Calculated properties

formula	symmetry	functional	result
MgScB	P$\bar{3}$m1	r²SCAN	crystallographic density D$_{x}$ 2.67 g cm⁻³; formation energy ΔE$_{cp}$ relative to the most competing phases 26 meV/atom; cohesive energy 4.42 eV/atom; density of states at the Fermi level 0.52 per eV per atom
In$_{2}$PtCe	Cmcm	r²SCAN	crystallographic density D$_{x}$ 10.07 g cm⁻³; formation energy ΔE$_{cp}$ relative to the most competing phases 13 meV/atom; cohesive energy 4.46 eV/atom; density of states at the Fermi level 0.65 per eV per atom
CoNiS$_{4}$	P2$_{1}$/c	r²SCAN	crystallographic density D$_{x}$ 4.63 g cm⁻³; formation energy ΔE$_{cp}$ relative to the most competing phases 7 meV/atom; cohesive energy 3.97 eV/atom; density of states at the Fermi level 0.16 per eV per atom
ZnNaSb	Pnma	GGA-PBE	crystallographic density D$_{x}$ 4.81 g cm⁻³; formation energy ΔE$_{cp}$ relative to the most competing phases -87 meV/atom; cohesive energy 1.95 eV/atom
BaLi$_{2}$	I4$_{1}$/amd	r²SCAN	crystallographic density D$_{x}$ 2.12 g cm⁻³; density of states at the Fermi level 0.73 per eV per atom
Fe$_{4}$O$_{3}$F$_{5}$	Cmcm	r2SCAN+U	crystallographic density D$_{x}$ 4.50 g cm⁻³; formation energy ΔE$_{cp}$ relative to the most competing phases 37 meV/atom
ZrMgLi$_{2}$O$_{4}$	I$\bar{4}$m2	r²SCAN	crystallographic density D$_{x}$ 4.05 g cm⁻³; formation energy ΔE$_{cp}$ relative to the most competing phases 15 meV/atom; cohesive energy 5.69 eV/atom
Cs3Lu5Sb6	F222	r2SCAN+rVV10	crystallographic density D$_{x}$ 5.73 g cm⁻³; formation energy ΔE$_{cp}$ relative to the most competing phases 235 meV/atom; cohesive energy 3.81 eV/atom